Simulation summary

DFT (r2SCAN) gives a Si dangling bond with two C back-bonds and one N back-bond near the nitridated SiO₂/4H-SiC(112̄0) interface (0.6 Å into the 4H-SiC from interface 2, total charge 0, reaction: Si-H → bare Si + H in a nearby bond) (remark: one path at one site in one model; the bonds that change differ from those named; only H's modes are counted; the same calculation in HSE06 missed its lab check) a ZPE correction to E_a,fwd with ordinary hydrogen (protium) of -0.061 eV, a ZPE(TS) − ZPE(initial state), D isotope of -0.043 eV, a zero-point correction to the reverse barrier with hydrogen of -0.083 eV, a zero-point energy correction to the reverse barrier for deuterium of -0.059 eV, a ΔZPE of reaction for H of 0.022 eV and a ZPE correction to the reaction energy (D) of 0.016 eV.

DFT (r2SCAN) predicts that a Si DB (Si_3 back-bonded) near SiO₂/Si₀.₇₅Ge₀.₂₅(001), with Si₀.₇₅Ge₀.₂₅ strained to Si (0.8 Å into the Si0.75Ge0.25 from interface 2, total charge 0, reaction: Si-H + H′2 → Si-H′ + HH′) (remark: one path at one site in one model; only H's modes are counted; the same calculation in HSE06 missed its lab check) has a ZPE correction to E_a,fwd with ordinary hydrogen (protium) of -0.034 eV, a ZPE(TS) − ZPE(initial state), D isotope of -0.024 eV, a zero-point correction to the reverse barrier with hydrogen of -0.033 eV, a zero-point energy correction to the reverse barrier for deuterium of -0.023 eV, a ΔZPE of reaction for H of -0.001 eV and a ZPE correction to the reaction energy (D) of -0.001 eV.

DFT (r2SCAN) predicts that a regular O atom near the interface of amorphous Al2O3 on β-Ga2O3(-201) (1.1 Å into the amorphous Al2O3 from interface 1, total charge +1, reaction: O-H → H on another O, sought towards the channel's middle) (remark: one path at one site in one model; the start is hardly a minimum; the end is hardly a minimum; only H's modes are counted, with one too many at the saddle; not checked against measurements) has a ZPE correction to E_a,fwd with ordinary hydrogen (protium) of -0.069 eV, a ZPE(TS) − ZPE(initial state), D isotope of -0.049 eV, a zero-point correction to the reverse barrier with hydrogen of -0.078 eV, a zero-point energy correction to the reverse barrier for deuterium of -0.055 eV, a ΔZPE of reaction for H of 0.009 eV and a ZPE correction to the reaction energy (D) of 0.006 eV.

DFT (r2SCAN) gives an O vacancy near the interface of nitrided SiO2 on Si(001) (5.0 Å into the amorphous SiO2 from interface 1, total charge 0, reaction: Si-Si + H2 → Si-H + H-Si) (remark: one path at one site in one model; only H's modes are counted; not checked against measurements) a ZPE correction to E_a,fwd with ordinary hydrogen (protium) of 0.079 eV, a ZPE(TS) − ZPE(initial state), D isotope of 0.056 eV, a zero-point correction to the reverse barrier with hydrogen of -0.116 eV, a zero-point energy correction to the reverse barrier for deuterium of -0.082 eV, a ΔZPE of reaction for H of 0.195 eV and a ZPE correction to the reaction energy (D) of 0.138 eV.